We ran ωB97M-V//ωB97X-D3(BJ) on the gas-phase dissociation SbMe2(OSiMe3)⁺ → SbMe2⁺ + OSiMe3 (remark: not checked against measurements) and found that its dissociation energy D_0 is 3.16 eV.
We ran ωB97M-V//ωB97X-D3(BJ) on the gas-phase dissociation VH(OEt)3⁺ (rearranged) → V(OEt)3⁺ + H (remark: not checked against measurements) and found that its dissociation energy D_0 is 2.62 eV.
When the loss of F⁻ from the loosely bound SnF4(C2H4)⁻ complex to give SnF3(C2H4) in the gas phase is calculated with ωB97M-V//ωB97X-D3(BJ) (remark: not checked against measurements), the dissociation energy D_0 is 3.50 eV.
When the gas-phase dissociation RhCp(vtms)⁻ (rearranged) → Rh(vtms)⁻ + Cp (vtms: vinyltrimethylsilane) is calculated with ωB97M-V//ωB97X-D3(BJ) (remark: not checked against measurements), the dissociation energy D_0 is 3.94 eV.
We ran ωB97M-V//ωB97X-D3(BJ) on the gas-phase dissociation AlH(NMe2)2⁺ → AlH(NMe2) + NMe2⁺ (rearranged) (remark: not checked against measurements) and found that its dissociation energy D_0 is 2.02 eV.
When the gas-phase dissociation Ga(OH)(Me-amd)2⁻ (rearranged) → Ga(Me-amd)2 + OH⁻ (Me-amd: N,N'-dimethylacetamidinato) is calculated with ωB97M-V//ωB97X-D3(BJ) (remark: not checked against measurements; the ion is at best metastable; a dipole-bound anion wouldn't show in this basis), the dissociation energy D_0 is 2.81 eV.
We ran ωB97M-V//ωB97X-D3(BJ) on the gas-phase dissociation Te(NH2)(NHtBu)⁺ → Te(NHtBu)⁺ + NH2 (remark: not checked against measurements; a ground state's spin is unsure; spin-contaminated; the ion is at best metastable) and found that its dissociation energy D_0 is 2.51 eV.
We ran ωB97M-V//ωB97X-D3(BJ) on the gas-phase dissociation TeMe(OtBu)⁻ → Te(OtBu) + CH3⁻ (remark: not checked against measurements) and found that its dissociation energy D_0 is 2.72 eV.
When the breakup of the free La(NCO)3⁻ ion into separated La(NCO)2 and NCO⁻ fragments is calculated with ωB97M-V//ωB97X-D3(BJ) (remark: not checked against measurements), the dissociation energy D_0 is 3.31 eV.
When the gas-phase dissociation Nb(NMe2)4⁺ → Nb(NMe2)3 + NMe2⁺ (rearranged) is calculated with ωB97M-V//ωB97X-D3(BJ) (remark: not checked against measurements), the dissociation energy D_0 is 4.35 eV.
We ran ωB97M-V//ωB97X-D3(BJ) on the gas-phase dissociation TiCl3(Me-amd)⁻ → TiCl3⁻ + Me-amd (Me-amd: N,N'-dimethylacetamidinato) (remark: not checked against measurements) and found that its dissociation energy D_0 is 3.53 eV.
When the gas-phase dissociation SeCl(NiPr2)⁻ (in loosely held pieces) → Se(NiPr2)⁻ + Cl is calculated with ωB97M-V//ωB97X-D3(BJ) (remark: not checked against measurements), the dissociation energy D_0 is 3.03 eV.
When the gas-phase dissociation Te(OH)(OtBu)⁺ → Te(OtBu) + OH⁺ is calculated with ωB97M-V//ωB97X-D3(BJ) (remark: not checked against measurements), the dissociation energy D_0 is 7.99 eV.
When the gas-phase dissociation Sb(NCO)3⁻ → Sb(NCO)2 + NCO⁻ is calculated with ωB97M-V//ωB97X-D3(BJ) (remark: not checked against measurements), the dissociation energy D_0 is 1.76 eV.
We ran ωB97M-V//ωB97X-D3(BJ) on the gas-phase dissociation PdCpH⁻ → PdCp⁻ (rearranged) + H (remark: not checked against measurements) and found that its dissociation energy D_0 is 2.70 eV.
When the gas-phase dissociation V(NtBu)Br3⁺ → V(NtBu)Br2⁺ + Br is calculated with ωB97M-V//ωB97X-D3(BJ) (remark: not checked against measurements), the dissociation energy D_0 is 1.64 eV.
When the gas-phase dissociation W(vtms)(CO)4⁺ (rearranged) → W(CO)4 + SiMe3(vinyl)⁺ (vtms: vinyltrimethylsilane) is calculated with ωB97M-V//ωB97X-D3(BJ) (remark: not checked against measurements), the dissociation energy D_0 is 4.19 eV.
When the gas-phase dissociation SiCpH3⁻ → SiCpH2⁻ + H is calculated with ωB97M-V//ωB97X-D3(BJ) (remark: not checked against measurements; the ion is at best metastable), the dissociation energy D_0 is 1.63 eV.
When the gas-phase dissociation ScCl3(thf)⁺ → ScCl2(thf) + Cl⁺ (thf: tetrahydrofuran) is calculated with ωB97M-V//ωB97X-D3(BJ) (remark: not checked against measurements), the dissociation energy D_0 is 8.39 eV.
We ran ωB97M-V//ωB97X-D3(BJ) on the gas-phase dissociation Ir(iPr-amd)(C2H4)⁺ → Ir(iPr-amd)⁺ + C2H4 (iPr-amd: N,N'-diisopropylacetamidinato) (remark: not checked against measurements) and found that its dissociation energy D_0 is 2.28 eV.
When the gas-phase dissociation As(SMe)3⁻ → As(SMe)2 + SMe⁻ is calculated with ωB97M-V//ωB97X-D3(BJ) (remark: not checked against measurements), the dissociation energy D_0 is 1.05 eV.
When the gas-phase dissociation SeMe(NHtBu)⁻ (in loosely held pieces) → SeMe + NHtBu⁻ is calculated with ωB97M-V//ωB97X-D3(BJ) (remark: not checked against measurements; the ion is at best metastable), the dissociation energy D_0 is 1.47 eV.
When the gas-phase dissociation MgPh2⁺ → MgPh + Ph⁺ is calculated with ωB97M-V//ωB97X-D3(BJ) (remark: not checked against measurements), the dissociation energy D_0 is 3.39 eV.
We ran ωB97M-V//ωB97X-D3(BJ) on the gas-phase dissociation Mg(EtCp)(NH2)⁻ → Mg(EtCp) + NH2⁻ (remark: not checked against measurements; the ion is at best metastable) and found that its dissociation energy D_0 is 2.88 eV.
When the gas-phase dissociation Si(OMe)3(Me-amd)⁺ → Si(OMe)3⁺ + Me-amd (Me-amd: N,N'-dimethylacetamidinato) is calculated with ωB97M-V//ωB97X-D3(BJ) (remark: not checked against measurements), the dissociation energy D_0 is 2.90 eV.
We ran ωB97M-V//ωB97X-D3(BJ) on the gas-phase dissociation NbPhCl4⁻ → NbCl4 + Ph⁻ (remark: not checked against measurements) and found that its dissociation energy D_0 is 3.93 eV.
We ran ωB97M-V//ωB97X-D3(BJ) on the gas-phase dissociation VCp(OH)⁺ → VCp⁺ + OH (remark: not checked against measurements) and found that its dissociation energy D_0 is 4.10 eV.
We ran ωB97M-V//ωB97X-D3(BJ) on the gas-phase dissociation MgPhCl⁻ → MgCl + Ph⁻ (remark: not checked against measurements) and found that its dissociation energy D_0 is 2.73 eV.
We ran ωB97M-V//ωB97X-D3(BJ) on the gas-phase dissociation ZrCl3(hmds)⁺ → ZrCl2(hmds) + Cl⁺ (hmds: bis(trimethylsilyl)amido) (remark: not checked against measurements) and found that its dissociation energy D_0 is 9.18 eV.
When the gas-phase dissociation In(NH2)(NHtBu)2⁻ → In(NH2)(NHtBu) + NHtBu⁻ is calculated with ωB97M-V//ωB97X-D3(BJ) (remark: not checked against measurements), the dissociation energy D_0 is 2.73 eV.
When the gas-phase dissociation Hf(SiCl3)(NMe2)3⁻ → Hf(NMe2)3 + SiCl3⁻ is calculated with ωB97M-V//ωB97X-D3(BJ) (remark: not checked against measurements), the dissociation energy D_0 is 1.10 eV.
We ran ωB97M-V//ωB97X-D3(BJ) on the gas-phase dissociation Nb(SiMe3)F4⁺ (rearranged) → Nb(SiMe3)F3 + F⁺ (remark: not checked against measurements) and found that its dissociation energy D_0 is 15.82 eV.